Relaxed structures from a DFT study of tricarbonyl(1,3-cyclohexadiene)ruthenium adsorbed on TiN(111), with a full layer of NH in the places of the next N

They can include metastable forms and reference structures, such as a clean host or a free molecule. Learned potentials proposed many of the starting structures, and made any amorphous part.

A slab (C9H20N48O15RuTi48), relaxed in r2SCAN+rVV10 with the first 48 atoms held:
141
Lattice="10.3475 0 0 -5.1737 8.9612 0 0 0 31" pbc="T T F"
O 1.725 0 5
O 6.898 0 5
O -0.862 1.494 5
O 4.311 1.494 5
O 1.725 2.987 5
O 6.898 2.987 5
O -0.862 4.481 5
O 4.311 4.481 5
O -3.449 5.974 5
O 1.725 5.974 5
O -0.862 7.468 5
O 4.311 7.468 5
Ti 3.449 0 5.95
Ti 8.623 0 5.95
Ti 0.862 1.494 5.95
Ti 6.036 1.494 5.95
Ti -1.725 2.987 5.95
Ti 3.449 2.987 5.95
Ti 0.862 4.481 5.95
Ti 6.036 4.481 5.95
Ti -1.725 5.974 5.95
Ti 3.449 5.974 5.95
Ti -4.311 7.468 5.95
Ti 0.862 7.468 5.95
N 0 0 7.17
N 5.174 0 7.17
N 2.587 1.494 7.17
N 7.761 1.494 7.17
N 0 2.987 7.17
N 5.174 2.987 7.17
N -2.587 4.481 7.17
N 2.587 4.481 7.17
N 0 5.974 7.17
N 5.174 5.974 7.17
N -2.587 7.468 7.17
N 2.587 7.468 7.17
Ti 1.725 0 8.389
Ti 6.898 0 8.389
Ti -0.862 1.494 8.389
Ti 4.311 1.494 8.389
Ti 1.725 2.987 8.389
Ti 6.898 2.987 8.389
Ti -0.862 4.481 8.389
Ti 4.311 4.481 8.389
Ti -3.449 5.974 8.389
Ti 1.725 5.974 8.389
Ti -0.862 7.468 8.389
Ti 4.311 7.468 8.389
N 3.449 0 9.611
N 8.623 0.001 9.611
N 0.862 1.494 9.612
N 6.037 1.494 9.611
N -1.724 2.987 9.612
N 3.449 2.987 9.611
N 0.862 4.48 9.611
N 6.037 4.48 9.61
N -1.724 5.974 9.61
N 3.449 5.975 9.61
N -4.311 7.468 9.61
N 0.862 7.468 9.61
Ti 0.001 0.002 10.839
Ti 5.175 0.002 10.834
Ti 2.589 1.493 10.836
Ti 7.762 1.494 10.839
Ti 0 2.988 10.84
Ti 5.175 2.989 10.833
Ti -2.587 4.481 10.835
Ti 2.587 4.482 10.832
Ti 0.001 5.975 10.834
Ti 5.174 5.972 10.831
Ti -2.585 7.47 10.834
Ti 2.586 7.467 10.833
N 4.313 4.482 12.048
N -3.449 5.973 12.048
N 4.31 7.466 12.047
N 1.726 0.002 12.055
N 6.897 0 12.051
N -0.861 1.495 12.058
N 4.312 1.493 12.051
N 1.724 2.987 12.052
N 6.9 2.988 12.054
N -0.862 4.48 12.053
N 1.725 5.975 12.05
N -0.862 7.47 12.05
Ti 3.447 0.001 13.291
Ti 8.621 0.006 13.283
Ti 0.864 1.494 13.297
Ti 6.03 1.5 13.283
Ti -1.72 2.99 13.298
Ti 3.45 2.995 13.274
Ti 0.869 4.49 13.285
Ti 6.039 4.481 13.285
Ti -1.718 5.973 13.277
Ti 3.454 5.982 13.281
Ti -4.304 7.464 13.275
Ti 0.864 7.475 13.283
N 5.171 8.955 14.341
N 5.172 0.002 14.36
N 2.587 1.497 14.357
N 7.759 1.493 14.36
N 0.004 2.992 14.362
N 5.171 2.989 14.355
N -2.586 4.483 14.356
N 2.589 4.484 14.352
N 0.002 5.977 14.352
N 5.175 5.976 14.357
N -2.587 7.464 14.356
N 2.589 7.471 14.357
H 5.153 8.84 15.345
H 7.7 1.479 15.373
H 2.642 1.551 15.368
H 0.058 3.019 15.375
H 5.134 2.989 15.369
H -2.587 4.502 15.37
H 2.614 4.48 15.365
H 5.173 5.946 15.371
H -0.03 5.975 15.365
H -2.577 7.406 15.369
H 2.572 7.45 15.371
H -0.008 8.952 15.374
H -0.595 1.366 16.652
H 1.612 0.243 16.757
O 3.295 3.119 17.388
O -1.11 5.05 17.375
H 5.626 8.078 17.423
C 0.939 0.086 17.603
C -0.119 1.17 17.61
C 2.263 3.1 17.889
C -0.464 4.253 17.888
H 8.367 1.61 18.734
H 2.778 0.231 18.756
C 9.417 1.346 18.776
Ru 0.591 2.931 18.789
C 1.714 0.053 18.928
H -3.532 8.024 19.393
C 1.184 1.092 19.892
C -0.231 1.3 20.005
C 0.943 4.114 20.247
H 1.759 1.216 20.804
H -0.724 1.52 20.944
O 1.176 4.795 21.14
